Simulation summary

## CuAu3 in No. 59
r2SCAN results
bulk modulus: 152 GPa

## NbAu2Zn in Fm-3m
vdW-DF2 results
remark: without LO-TO splitting
highest zone-center phonon: 108 cm-1

## ZrHf5C2P2 in No. 38, -1.5% biaxial strain in the (100) plane
PBEsol results
calculated band gap: 0.00 eV

## ZnBeSeTe in No. 17
PBEsol results
energy relative to the Pmm2 order: -1.023 meV/atom

## Cu2SO3 in No. 14
SevenNet-0 (machine-learned potential) results
volume: 11.9 Å³/atom

## Al5IrTa2 in No. 12
r2SCAN results
volume: 15.7 Å³/atom

## PdCr in No. 123
PBEsol+DMFT results
largest lasting moment of a d shell in the paramagnet: 4.008 μB
largest instantaneous moment of a d shell: 4.149 μB

## MoWTl2O8 in Cmmm
PBEsol results
volume: 13.2 Å³/atom

## Pd4AuCuSn2 in Pmmm
r2SCAN+SOC results
volume: 16.1 Å³/atom

## InCu2Sb in P21/m
r2SCAN results
mean distance from the Cu site to its 8 nearest neighbours: 2.718 Å

## W3VTa2 in No. 123
rVV10 results
density of states within about 0.2 eV of the Fermi level: 0.797 states/eV per atom

## V2MoS6 in P-6m2
HSE06 results
remark: doubtful
calculated band gap: 0.48 eV

## Ni2Pd2Co3Mn in No. 115
PBEsol results
remark: without LO-TO splitting
highest zone-center phonon: 261 cm-1

## In4SbSe3 in No. 139, +0.5% biaxial strain in the (001) plane
PBEsol results
volume: 25.3 Å³/atom

## InLuC3N6 in No. 146
HSE06 results
calculated smallest direct gap: 4.229 eV
median energy of the optical transitions: 8.548 eV

## C18H12N2Te2 in No. 5
PBEsol+D3 results
remark: doubtful: it includes the strain energy of another functional's geometry
formation energy: 0.18 eV/atom